BaY2Si3O10 in P2_1/m, positive charge carriers (holes) by r²SCAN with spin–orbit coupling (remark: The holes are so heavy that they may hop rather than move in bands, which the calculation assumes) → (PF/τ)_max (300 K) 7.7 ×10¹⁰ W/(m K² s), (PF/τ)_max (600 K) 8.4 ×10¹⁰ W/(m K² s), (PF/τ)_max (900 K) 8.2 ×10¹⁰ W/(m K² s)
Ca4GeN4 in P2_1/c, positive charge carriers (holes) by r²SCAN with spin–orbit coupling → (PF/τ)_max (300 K) 7.1 ×10¹⁰ W/(m K² s), (PF/τ)_max (600 K) 9.6 ×10¹⁰ W/(m K² s), (PF/τ)_max (900 K) 10 ×10¹⁰ W/(m K² s)
Sn2Sb2Te4S in P-3m1, conduction-band electrons by r²SCAN with spin–orbit coupling (remark: The undoped crystal's own electrons and holes change the coefficient by 10 μV/K or more up to 10¹⁸ per cm³ at 300 K, up to 10¹⁹ at 600 K and up to 10²⁰ at 900 K, and the second set's often at heavier doping and lower temperature too. Those values, of which some even have their sign reversed, hang on the gap, and on giving electrons and holes the same relaxation time. r2SCAN usually makes a gap too narrow. HSE06 gives these bands a gap of 0.11 eV) → (PF/τ)_max (300 K) 18 ×10¹⁰ W/(m K² s), (PF/τ)_max (600 K) 54 ×10¹⁰ W/(m K² s), (PF/τ)_max (900 K) 89 ×10¹⁰ W/(m K² s)
CdAl4As4Se in R3m, holes by r²SCAN with spin–orbit coupling → (PF/τ)_max (300 K) 7.0 ×10¹⁰ W/(m K² s), (PF/τ)_max (600 K) 25 ×10¹⁰ W/(m K² s), (PF/τ)_max (900 K) 47 ×10¹⁰ W/(m K² s)
Sr2InF7 in P21/c, holes by r²SCAN with spin–orbit coupling (remark: The holes are so heavy that they may hop rather than move in bands, which the calculation assumes) → (PF/τ)_max (300 K) 1.9 ×10¹⁰ W/(m K² s), (PF/τ)_max (600 K) 1.8 ×10¹⁰ W/(m K² s), (PF/τ)_max (900 K) 2.1 ×10¹⁰ W/(m K² s)
FeAl3 in P4_2/mnm, conduction-band electrons by HSE06 with spin–orbit coupling → (PF/τ)_max (300 K) 7.0 ×10¹⁰ W/(m K² s), (PF/τ)_max (600 K) 24 ×10¹⁰ W/(m K² s), (PF/τ)_max (900 K) 43 ×10¹⁰ W/(m K² s)
La2Ti4O11 in C2/c, positive charge carriers (holes) by r²SCAN with spin–orbit coupling → (PF/τ)_max (300 K) 12 ×10¹⁰ W/(m K² s), (PF/τ)_max (600 K) 15 ×10¹⁰ W/(m K² s), (PF/τ)_max (900 K) 16 ×10¹⁰ W/(m K² s)
Na3H5Se4O16 in P-1, holes by HSE06 with spin–orbit coupling (remark: The holes are so heavy that they may hop rather than move in bands, which the calculation assumes) → (PF/τ)_max (900 K) 5.4 ×10¹⁰ W/(m K² s)
Sb4O5Cl2 in P2_1/c, positive charge carriers (holes) by HSE06 with spin–orbit coupling → peak τ-scaled power factor σS²/τ at 600 K under the constraint abs(S) ≥ 100 μV K⁻¹ 11 ×10¹⁰ W/(m K² s)